Calculated properties

With HISS, we obtain for As on Ga's site with added H near the interface of Al2O3 on As-terminated In0.5Ga0.5As(001) (5.5 Å into the In0.5Ga0.5As from interface 1, the upper As-terminated (001) face of In0.5Ga0.5As against Al2O3) (remark: one site in one model; the passivant doesn't stay bonded at the defect; the same calculation in HSE06 missed its lab check) a (+1/-1) charge transition level above the VBM of In<sub>0.5</sub>Ga<sub>0.5</sub>As of 0.83 eV.

Calculations on P_In near the pseudomorphic In<sub>0.5</sub>Ga<sub>0.5</sub>As/InP(001) heterointerface (1.0 Å into the InP from interface 1, at a site bonded to 2 As + 2 P) with hybrid DFT (HSE06) (remark: one site in one model; one charge is only metastable; this method missed its lab check) yield a (+1/0) charge transition level above the VBM of In<sub>0.5</sub>Ga<sub>0.5</sub>As of 0.58 eV, an E<sub>c</sub> − E(+1/0), In<sub>0.5</sub>Ga<sub>0.5</sub>As of -0.07 eV, a (+1/0) charge transition level above the VBM of InP of 1.04 eV, an E<sub>c</sub> − E(+1/0), InP of 0.28 eV, a (0/-1) charge transition level above the VBM of In<sub>0.5</sub>Ga<sub>0.5</sub>As of 1.20 eV and an E<sub>c</sub> − E(0/-1), In<sub>0.5</sub>Ga<sub>0.5</sub>As of -0.69 eV.

With TASK, we obtain for V_As near the interface of coherently strained In<sub>0.5</sub>Al<sub>0.5</sub>As on In<sub>0.5</sub>Ga<sub>0.5</sub>As(001) (9.5 Å into the In0.5Ga0.5As from interface 2, at a site bonded to 2 Ga + 2 In) (remark: one site in one model; a metastable level in HSE06; the same calculation in HSE06 missed its lab check) a (+1/0) charge transition level above the VBM of In<sub>0.5</sub>Ga<sub>0.5</sub>As of 0.69 eV.